Computed values

- tetragonal Fe4Pd15Sn in P4/mmm, tetragonal: DFT-r2SCAN iron 3d occupation number per atom 6.3, occupied Fe 3d band center relative to the Fermi level -4.13 eV, palladium 4d occupation number per atom 9.3, occupied Pd 4d band center relative to the Fermi level -2.93 eV, tin 5s occupation number per atom 1.4, occupied Sn 5s band center relative to the Fermi level -7.75 eV
- Ca8Pd3Au2 in Cmmm: DFT-r2SCAN palladium 4d occupation number per atom 9.7, occupied Pd 4d band center relative to the Fermi level -2.98 eV, gold 5d occupation number per atom 9.9, occupied Au 5d band center relative to the Fermi level -4.97 eV
- hexagonal Zr3O in P6322, hexagonal: DFT-r2SCAN zirconium 4d occupation number per atom 2.9, occupied Zr 4d band center relative to the Fermi level -1.61 eV, oxygen 2p occupation number per atom 4.8, occupied O 2p band center relative to the Fermi level -7.01 eV
- La3Cu3Zn in Cmcm: DFT-r2SCAN zinc 3d occupation number per atom 9.9, occupied Zn 3d band center relative to the Fermi level -7.20 eV
- orthorhombic Hf4Zn3In in Pmmm, orthorhombic: DFT-r2SCAN hafnium 5d occupation number per atom 3.4, occupied Hf 5d band center relative to the Fermi level -1.83 eV, zinc 3d occupation number per atom 9.9, occupied Zn 3d band center relative to the Fermi level -7.26 eV, indium 5s occupation number per atom 1.1, occupied In 5s band center relative to the Fermi level -6.55 eV
- GaTi8N4 in I4/m: DFT-r2SCAN nitrogen 2p occupation number per atom 4.1, occupied N 2p band center relative to the Fermi level -5.51 eV
- trigonal PtRhSbO6 in P-31c, trigonal: DFT-r2SCAN platinum 5d occupation number per atom 7.6, Pt 5d-band center vs. VBM (occupied states) -4.40 eV, rhodium 4d occupation number per atom 7.2, Rh 4d-band center vs. VBM (occupied states) -2.36 eV, antimony 5s occupation number per atom 0.7, Sb 5s-band center vs. VBM (occupied states) -9.09 eV
- orthorhombic Mg14CoFeO16 in Pmmm, orthorhombic: r²SCAN+U cobalt 3d occupation number per atom 7.2, Co 3d-band center vs. VBM (occupied states) -3.38 eV, iron 3d occupation number per atom 6.2, Fe 3d-band center vs. VBM (occupied states) -3.38 eV, oxygen 2p occupation number per atom 5.5, O 2p-band center vs. VBM (occupied states) -3.90 eV